Computed values

crystal; space group; method; centroid of the K-projected phonon DOS [cm⁻¹]; centroid of the V-projected phonon DOS [cm⁻¹]; centroid of the S-projected phonon DOS [cm⁻¹]; centroid of the O-projected phonon DOS [cm⁻¹]
K1 O8 S2 V1; R-3; r²SCAN+U; 98; 295; 683; 516